crystal & space group & system & theory & remark & result \\
\hline
cubic CsF$_{6}$FrPb$_{2}$ & No. 225 & -2.4% equibiaxial strain in (111), other strain components zero & HSE06 hybrid DFT & - & computed electronic band gap 3.65 eV \\
W3Ta2C5 & P-6m2 & - & optB86b-vdW & - & mean density of states in a window of roughly ±0.2 eV centred on E$_{F}$ 0.433 states/eV per atom \\
TiTaWAl & Pmmm & - & DFT-LDA & - & cell volume per atom 15.7 Å3/atom \\
tetragonal ordered Mg$_{0.75}$Zn$_{0.25}$O & No. 123 & - & DFT (PBEsol) & - & formation energy from the elements -2.43 eV atom⁻¹ \\
NbRh4Al5 & P4/mmm & - & DFT (PBEsol) & - & stiffness matrix element C33 275.0 GPa; stiffness matrix element C44 124.8 GPa; isotropic Poisson ratio (VRH) 0.277; longitudinal sound velocity v$_{l}$ (polycrystalline) 6.567 km s⁻¹; transverse elastic wave velocity in the polycrystal 3.645 km s⁻¹; Θ$_{D}$ (elastic) 504.2 K \\
monoclinic NbS$_{4}$Te$_{2}$W$_{2}$ & No. 8 & at 3 gigapascals & r²SCAN+D3(BJ) & - & lowest ω$_{opt}$(Γ) (< 0 if imaginary) 83.19 cm⁻¹ \\
tetragonal Ag$_{4}$As$_{4}$Au$_{3}$Cu & No. 121 & - & HISS & - & mean density of states in a window of roughly ±0.4 eV centred on E$_{F}$ 0.277 states/eV per atom \\
orthorhombic RuSiZr & No. 62 & - & DFT-LDA & doubtful: it includes the strain energy of another functional's geometry & formation energy from the elements -0.95 eV atom⁻¹ \\
KRbLaYS4 & P2/m & - & r2SCAN meta-GGA & - & ρ$_{calc}$ 3.498 g/cm3; mean NN distance 2.932 Å; lattice parameter a 7.249 Å; b lattice parameter 4.185 Å; lattice parameter c 7.901 Å; lattice parameter β (conventional cell) 107.9 degrees \\
orthorhombic N$_{2}$RuTiV$_{2}$ & No. 44 & - & r²SCAN+SOC & - & cell volume per atom 10.9 Å3/atom \\
tetragonal LaNNiSi & No. 129 & - & PBEsol+DMFT & - & largest persistent d-electron local moment in the paramagnet 0.062 μB; instantaneous d-shell moment (maximum over sites) 0.985 μB; m*/m$_{band}$ 1.142 \\
tetragonal Fr$_{2}$I$_{2}$K$_{2}$O & No. 139 & - & r2SCAN meta-GGA & - & computed min. direct gap 1.613 eV \\
Sr2PdAg & P4/mmm & - & TM & - & cell volume per atom 27.0 Å3/atom \\
Mg2CaBN3 & P63/mmc & -0.5% biaxial strain in the (0001) plane & DFT (PBEsol) & without LO-TO splitting & top zone-centre optical mode 1726 cm⁻¹ \\
CsCl-type LaIn & Pm-3m & - & DFT (PBEsol) & - & mean density of states in a window of roughly ±0.4 eV centred on E$_{F}$ 0.741 states/eV per atom; Hill shear modulus 21.26 GPa; VRH Young's modulus 56.44 GPa; stiffness matrix element C11 64.66 GPa; stiffness matrix element C12 49.42 GPa; stiffness matrix element C44 40.96 GPa \\
trigonal C$_{4}$Nb$_{2}$TiW & No. 156 & - & r²SCAN-L & - & mean density of states in a window of roughly ±0.2 eV centred on E$_{F}$ 0.596 states/eV per atom \\